Simulation summary

When Si substituting for Co at the Σ9 (221)[1-10] symmetric tilt grain boundary in fluorite CoSi2 (GB solute coverage = 0.79 atoms nm⁻²) is calculated with DFT (PBEsol) (remark: not checked against measurements), the minimum E_seg with respect to an equivalent bulk CoSi2 site (negative if bound) is -0.31 eV.